Crystal & Space group & Method & Strain at the best match to Si(001) that keeps its symmetry [%] & Smallest cell that fits Si(001) within 2% [Å²] & Strain at the best simple match to Si(001) that keeps its symmetry [%] & Strain at the best simple match to Si(001) [%] \\
\hline
Zn$_{2}$BeP$_{2}$ & I4$_{1}$/amd, #141 & r2SCAN & 0.3 & 59 & 0.3 & 0.3 \\
Zn$_{2}$CuPS & P4$_{2}$/nmc, #137 & r2SCAN & 1.9 & 59 & 1.9 & 1.9 \\
ZnBeGe$_{2}$As$_{4}$ & I$\bar{4}$, #82 & r2SCAN & 1.6 & 30 & 1.6 & 1.6 \\
Zn$_{7}$Be$_{5}$P$_{8}$ & P$\bar{4}$m2, #115 & r2SCAN & 0.4 & 59 & 0.4 & 0.4 \\